DFT results

Q: What does DFT (r2SCAN) give for PdBe$_2$Se$_3$ in P4$_2$/mmc?
A: The shear modulus is 32 GPa and the Young's modulus is 85 GPa.

Task: estimate the DFT (r2SCAN) result for ditantalum nitride in Pnnm.
Answer: formation energy -1.0 eV per atom
Experiment gives Ta2N (hexagonal L'3, P63/mmc) a formation enthalpy of -64.7 kcal/mol (298 K).

Task: estimate the r²SCAN+rVV10 result for ordered Mg$_{0.25}$Zn$_{0.75}$Se in I-42m.
Answer: density 4.77 g/cm³, energy above competing phases 16 meV/atom and cohesive energy 3.17 eV/atom

Task: estimate the DFT (r2SCAN) result for Zr4Ti4Re in R3.
Answer: formation energy 0.0 eV per atom

Q: What does r²SCAN+rVV10 give for In$_4$LiP$_3$TeS in Imm2?
A: The shear modulus is 23 GPa and the Young's modulus is 61 GPa.

Q: What does DFT (r2SCAN) give for Ga$_2$NbLi in P4/mmm?
A: The bulk modulus is 110 GPa.

Q: What does DFT (r2SCAN) give for Hf$_2$BiLaO$_7$ in P4$_3$?
A: The bulk modulus is 135 GPa.

Q: What does DFT (r2SCAN) give for a (20-25)-oriented surface of Cr$_3$VSi in R3m (remark: may be polar)?
A: The surface energy is 2.5 J/m².

Task: estimate the DFT (r2SCAN) result for CoSrSi$_3$ in I4mm.
Answer: density 4.57 g/cm³, energy above competing phases 109 meV/atom, cohesive energy 4.46 eV/atom and states at Fermi level 0.39 per eV per atom

Q: What does the bands' velocities (r²SCAN, with PBEsol's spin-orbit correction) give for TiHfN in Cmmm (spin-orbit: if heavy)?
A: The plasma energy in r2SCAN is 3.72 eV.

Task: estimate the Eliashberg theory (on r²SCAN's linear response, with PBEsol's spin-orbit correction) result for HfZrN2 in R-3m (spin-orbit: if heavy).
Answer: superconducting temperature by isotropic Eliashberg theory 12.8 K, superconducting temperature by anisotropic Eliashberg theory in r2SCAN, with any correction for spin-orbit coupling 13.5 K, electron-phonon coupling λ 0.88, logarithmic mean energy of the phonons that couple in r2SCAN, with any correction for spin-orbit coupling 25.8 meV, Sommerfeld coefficient γ in r2SCAN, with any correction for spin-orbit coupling 5.49 mJ/(mol K²) and London penetration depth without defects in r2SCAN, with any correction for spin-orbit coupling 35 nm

Q: What does r²SCAN+rVV10 give for W4B4Se11S in P-3m1?
A: The volume is 19 Å³ per atom.

Q: What does G0W0 from r²SCAN give for ordered Sn$_{0.5}$Si$_{0.5}$ in P6$_3$mc (start: r²SCAN)?
A: The least direct gap by G0W0 from r2SCAN is 0.82 eV and the excess of the least direct gap over the band gap by G0W0 from r2SCAN is 0.00 eV.

Task: estimate the DFT (r2SCAN) result for MgSi$_{12}$C$_{12}$ in P3m1 (temperature: 300).
Answer: lattice thermal conductivity along c at 300 K by the Boltzmann equation in r2SCAN 57.76 W/(m K)

Task: estimate the DFT (r2SCAN) result for a (001)-oriented surface of Cs$_4$RbSiBiAs$_2$ in P2$_1$/m (remark: perhaps lowered by a distortion).
Answer: surface energy 0.1 J/m²

Q: What does DFT-PBEsol give for Cu$_3$Nb$_4$ZrSc in P4/nmm?
A: The logarithmic mean energy of the phonons that couple is 14.0 meV, the London penetration depth without defects is 61 nm, the coherence length without defects is 24 nm, the spread of the superconducting gap over the Fermi surface is 76 % and the product of λ and the phonons' mean square energy is 295 meV².